Task: estimate the binary-encounter-Bethe (BEB) theory on Hartree-Fock orbitals with an ωB97M-V threshold result for gaseous ZnEtI (name: ethyliodozinc) (remark: not checked against measurements).
Answer: 70 eV total electron ionisation (EI) cross-section 13.6 Å², 100 eV total electron ionisation (EI) cross-section 12.9 Å², 200 eV total electron ionisation (EI) cross-section 10.1 Å², 500 eV total electron ionisation (EI) cross-section 6.04 Å² and 1000 eV total electron ionisation (EI) cross-section 3.74 Å²

Q: What does binary-encounter-Bethe (BEB) theory on Hartree-Fock orbitals with an ωB97M-V threshold give for gaseous Cp (name: cyclopentadienyl radical) (remark: not checked against measurements)?
A: The 70 eV total electron ionisation (EI) cross-section is 10.7 Å², the 100 eV total electron ionisation (EI) cross-section is 10.4 Å², the 200 eV total electron ionisation (EI) cross-section is 8.24 Å², the 500 eV total electron ionisation (EI) cross-section is 4.83 Å² and the 1000 eV total electron ionisation (EI) cross-section is 2.92 Å².